Computed values

Compound; Symmetry; System; Method; Energy of substitution [eV]
CoSe; #164; substitutional Sb impurity at the Co site (Sb_Co), 1 out of 18; MACE-MPA-0 (machine-learned potential); 2.03
W2C; P-31m; P substituting for C (site 2 of 2), 1 in 9; PET-OMAD-S (machine-learned potential); 1.86